## VCo3Ge3Si in R3
PET-OMat-S (machine-learned potential) results
wavenumber of the lowest-lying optical phonon at the Brillouin zone centre (negative if imaginary): 111.2 cm-1

## ZrTiO4 in C2/m
MACE-MPA-0 (machine-learned potential) results
E_f: -3.33 eV per atom
expt.: ZrTiO4 (Pbcn): formation enthalpy = -2024.1 kJ/mol (298 K)

## AuAg2 in Immm
LDA (VWN) results
density of electronic states g(E) within roughly 0.2 eV on either side of the Fermi level: 0.259 states/eV per atom
Fermi velocity averaged over the Fermi surface: 11.89 10⁵ m/s

## KErO2 in R-3m, [0001] axis strained by +1.6%, remaining dimensions unchanged
PBEsol results
remark: doubtful: the cells may be in different spin or electronic states, so their differences needn't come from the stated change
average distance from each atom to its closest neighbor: 2.406 Å
minimum distance from K to its nearest neighbors: 2.785 Å
maximum first-shell bond length around potassium: 2.785 Å

## Cs2Rh2NiS4 in Cmme, -0.8% biaxial strain in the (001) plane
HSE06 results
lattice constant a: 9.880 Å
lattice constant b: 15.09 Å
lattice parameter c: 6.150 Å
density: 4.771 g/cm3
average distance from each atom to its closest neighbor: 2.497 Å
minimum distance from Cs to its nearest neighbors: 3.366 Å

## B6NP5 in Pmm2, biaxially strained by -1.5% in the (001) plane
HSE06 results
maximum first-shell bond length around boron: 1.950 Å
out-of-plane strain normal to (001): 0.669 %

## Au2CdSiSe4 in I-42m
r2SCAN results
remark: without LO-TO splitting
highest-frequency Γ mode without LO–TO splitting: 385 cm-1

## Pd4In3Sn3 in P2/c
HSE06 results
average volume per atom: 20.5 Å^3/atom

## TiBi2FeO6 in R-3, -1.5% biaxial strain in the (0001) plane
PET-OMat-S (machine-learned potential) results
average volume per atom: 12.8 Å^3/atom

## SrPb5Te6 in C2/m, +3% biaxial strain in the (001) plane
GLLB-SC results
calculated direct gap Eg,dir: 1.865 eV

## BaAuSn in Pnma
r2SCAN results
density of electronic states g(E) within roughly 0.4 eV on either side of the Fermi level: 0.538 states/eV per atom

## EuPt5 in P6/mmm
PET-OMat-S (machine-learned potential) results
wavenumber of the lowest-lying optical phonon at the Brillouin zone centre (negative if imaginary): 44.31 cm-1